Phosphorus diffusing interstitially in cobalt (Co) (Fm-3m, No. 225) (ferromagnetic, at the highest saddle point along the 3D diffusion path, P coordinated by 6 Co, host Co atoms relaxed off their lattice sites) was studied in RPBE, where its lower vibrational energy ħω of P perpendicular to the migration path (host atoms fixed) equals 34 meV and its ħω of P (stiffer of two modes perpendicular to the path, fixed host) equals 69 meV.